DFT results

In2GaSbAs4 [I-42m, No. 121], with the lattice vectors of In2GaAlAs4 by r2SCAN → average DOS within approximately ±0.2 eV of the Fermi level 0.234 states/eV per atom